First-principles data

Ir2SbAsS2 in P2_1, monoclinic, [100]–[010] shear strain: +2.25% | PET-OMAD-S (machine-learned potential) | strain-induced change in total energy: 2.107 meV per atom | shear stress τ: 1.785 GPa
Ru3Ni3Ge2Si2 in Cm, monoclinic, +0.5% isotropic strain within the (010) plane | SevenNet-l3i5 (machine-learned potential) | strain-induced change in total energy: 0.249 meV per atom | average of the two in-plane principal stresses (tension taken as positive): 0.556 GPa
CdZn2SeTe2 in P3m1, -0.75% uniaxial strain along [11-20] | DFT (PBEsol) | strain-induced change in total energy: 0.299 meV per atom | uniaxial normal stress (compression negative): -0.416 GPa
La2Te2S in R-3m, rhombohedral, -1.5% isotropic strain within the (0001) plane | MACE-MPA-0+D3(BJ) (machine-learned potential) | strain-induced change in total energy: 1.925 meV per atom | average of the two in-plane principal stresses (tension taken as positive): -0.615 GPa
Cs2U2O7 (caesium diuranate) in C2/m, monoclinic, +0.75% isotropic strain within the (001) plane | PET-OMat-S (machine-learned potential) | strain-induced change in total energy: 1.248 meV per atom | average of the two in-plane principal stresses (tension taken as positive): 1.281 GPa
Bi2TeI in R-3m, -2.4% biaxial strain in the (0001) plane | rev-vdW-DF2 | strain-induced change in total energy: 6.253 meV per atom | average of the two in-plane principal stresses (tension taken as positive): -1.144 GPa
CdHg4Se3STe in C2221, +2% biaxial strain in the (010) plane, other dimensions held | Stillinger-Weber (force field) | strain-induced change in total energy: 7.680 meV per atom | average of the two in-plane principal stresses (tension taken as positive): 2.101 GPa
Mn3Cu in Pmmn, orthorhombic, -2.25% strain applied along the [001] axis | MACE-MPA-0 (machine-learned potential) | strain-induced change in total energy: 2.975 meV per atom | uniaxial normal stress (compression negative): -3.205 GPa
ZnIn2GeO6 in R3, rhombohedral, -1.6% strain applied along the [0001] axis | MACE-MPA-0+D3(BJ) (machine-learned potential) | strain-induced change in total energy: 1.532 meV per atom | uniaxial normal stress (compression negative): -2.688 GPa
ordered GaTe0.5Se0.5 in P6_3mc, hexagonal, -1.6% isotropic strain within the (0001) plane | rev-vdW-DF2 | strain-induced change in total energy: 4.377 meV per atom | average of the two in-plane principal stresses (tension taken as positive): -1.538 GPa
ZnS (zinc(II) sulfide) in P3m1, trigonal, -0.8% isotropic strain within the (11-20) plane | DFT (r2SCAN) | strain-induced change in total energy: 1.196 meV per atom | average of the two in-plane principal stresses (tension taken as positive): -1.149 GPa
InBi4Se7 in P-3m1, trigonal, (0001)-plane biaxial strain: +2%, cell clamped out of plane | rVV10 | strain-induced change in total energy: 6.652 meV per atom | average of the two in-plane principal stresses (tension taken as positive): 1.802 GPa
Sc4PdNi3 in R-3m, -1% biaxial strain in the (0001) plane | MACE-MPA-0 (machine-learned potential) | strain-induced change in total energy: 1.646 meV per atom | average of the two in-plane principal stresses (tension taken as positive): -1.600 GPa
Fe4CoPd2Ni in I4/mmm, tetragonal, (001)-plane biaxial strain: +2.4%, cell clamped out of plane | DFT-LDA | strain-induced change in total energy: 16.81 meV per atom | average of the two in-plane principal stresses (tension taken as positive): 9.570 GPa
Y3Cu4Ge4 in Immm, orthorhombic, -1.5% strain applied along the [001] axis | PET-OMat-S (machine-learned potential) | strain-induced change in total energy: 2.244 meV per atom | uniaxial normal stress (compression negative): -2.742 GPa
TiIr in P4/mmm, -2.4% uniaxial strain along [001] | DFT (r2SCAN) (remark: doubtful) | strain-induced change in total energy: 6.463 meV per atom